DFT results

Formula, Symmetry, Case, Functional, Remark, Result
adsorbate-free Al (111) facet, -, "Cl atom (bonded to B) of intact adsorbed BCl3, areal coverage of 0.91 per square nanometer", RPBE ΔSCF on r2SCAN+rVV10 geometries, not checked against measurements, Cl 2p3/2 binding energy shift relative to Cl bonded to B in gas-phase BCl₃ (work function of the adsorbate-free surface added) -3.59 eV
"(0001)-oriented α-Al₂O₃ with a hydroxylated surface, 15.3 bridge-bonded OH per nm²", -, "reaction O-H* + Hf(NEt2)4 → O-Hf(NEt2)3* + HNEt2 (first ligand exchange), surface supercell of 1.37 nm²", r2SCAN+rVV10, other bonds change too, "Hf–O distance for the bond formed in the reaction, in the product 1.99 Å"
AlPd, P2₁3, V_Pd–V_Al complex, r2SCAN + transition-state theory with r2SCAN vibrations, this method missed its lab check on diffusion in compounds, log10 of the defect diffusion coefficient in cm²/s at 300 °C -10.0
elemental rhodium, Fm3̄m, Li_Rh at the unstable stacking fault along the 1/6[112̄] slip path on (111), r²SCAN, not checked against measurements, "ΔE_seg (site adjacent to the fault plane, nearest position, negative = segregation favored) -0.104 eV; change in fault energy per 1% of sites, estimated for a dilute random solid solution -6.7 mJ/m²"
non-crystalline Ga-Zn oxide of metal composition Ga:Zn = 5:1, -, "O atom (neighbours Ga at 1.83 Å (which has 4 O), Zn at 1.91 Å (4 O), Ga at 1.91 Å (4 O); 2.11 Å from the defect) at an O vacancy (charge +1; the missing O was bonded to 2 Ga and 1 Zn; nearest metals Ga at 1.6 Å, Ga at 1.7 Å, Zn at 2.2 Å, Ga at 2.9 Å and Ga at 3.2 Å)", HSE06 on r2SCAN geometries, not checked against measurements; a learned potential made the glass; this form is never the stable one in HSE06, contact hyperfine parameter for O-17 -93.0 MHz; smallest-magnitude principal value of the ¹⁷O hyperfine tensor -84.0 MHz; intermediate-magnitude ¹⁷O A-tensor principal component -84.0 MHz; ¹⁷O hyperfine principal value (largest in magnitude) -109 MHz
free pair of neutral nickel and zinc atoms, -, "ΔE = E_pair − ΣE_atom, lowest electronic state identified", scalar-relativistic CCSD(T), not checked against measurements, two-body interaction energy at 0.7 Å separation 412.3 eV; two-body interaction energy at 0.8 Å separation 249.1 eV; two-body interaction energy at 0.9 Å separation 149.8 eV; two-body interaction energy at 1 Å separation 91.76 eV; two-body interaction energy at 1.1 Å separation 56.81 eV; two-body interaction energy at 1.2 Å separation 35.11 eV
reactant complex (RC) of the silylation InF₃(g) + Si₂H₆(g) → In(SiH₃)F₂(g) + SiH₃F(g), -, singlet state, PBE0-D3(BJ)//ωB97X-D3(BJ), not checked against measurements, enthalpy relative to the separated reactants at 298 K -38.0 kJ mol⁻¹
CsCl-type AuSc, -, cell and coordinates from the r²SCAN meta-GGA, LAK, the lattice has imaginary phonons at 295 K in one or more functionals, average carrier speed at the Fermi level 7.12 ×10⁵ m/s
amorphous InGaZnO4 (cooled at 270 K/ps), -, "In atom (neighbours O at 2.12, 2.21, 2.22, 2.25 and 2.46 Å; H at 1.79 Å; nearest metal Ga at 3.09 Å; 1.79 Å from the defect) at an O vacancy holding two H (charge 0; as two H on metals; the missing O was bonded to 2 In, 1 Ga and 1 Zn; nearest metals Ga at 1.8 Å, In at 2.2 Å, In at 2.3 Å, Zn at 2.3 Å and In at 3.6 Å)", LAK ΔSCF on r2SCAN geometries, not checked against measurements; a learned potential made the glass, In 3d binding energy relative to the average for indium in the defect-free film -0.50 eV
unimolecular decomposition FeCl₂(CO)₂⁻ → Cl + FeCl(CO)₂⁻ in vacuum, -, -, ωB97M-V//ωB97X-D3(BJ), not checked against measurements; spin-contaminated, 0 K dissociation energy 4.02 eV
a free-standing (110) film of 7 cation layers cut from polar orthorhombic (Pca21) Hf0.5Zr0.5O2, -, "polar axis c, Hf and Zr in alternate planes, bare", r2SCAN+rVV10, not checked against measurements, film-center polar displacement along the bulk polar direction divided by the bulk polar displacement 100 %; in-plane cation–anion polar displacement magnitude δ∥ at the film center 0.289 Å; magnitude of the relative cation–anion displacement along the surface normal in the middle of the slab 0.003 Å
amorphous BN (sp²-bonded) containing one interstitial La atom, -, "q = +1 e, Fermi level in mid-gap, arithmetic mean over the global-minimum sites of the cells", DD-PBE0 on r2SCAN geometries, not checked against measurements; the glass is a bond-switching model; the glass settled further in some cells, dissolution energy with respect to a free La atom -7.17 eV